{"compound": "aqueous [Ru(H2NSO3)(H2O)5]²⁺", "system": "octahedral, doublet, ligand bound by 1 amide N; ligand, in any protonation state: sulfamate", "method": "B3LYP-D4/C-PCM with no outer waters", "largest harmonic vibrational wave number ν̃ [cm^-1]": 3780}
{"compound": "rhombohedral lanthanum aluminate", "system": "oxygen-site nitrogen (NO), charge -1, atom: Al with 1 N at 1.90 Å and 5 O at 1.92 to 1.93 Å, 1.9 Å from the defect", "method": "HSE06 ΔSCF on r2SCAN geometries", "remark": "such values missed their lab check, which had only other elements", "Al 2p core-level shift (CLS) referenced to the ideal bulk crystal [eV]": -0.57}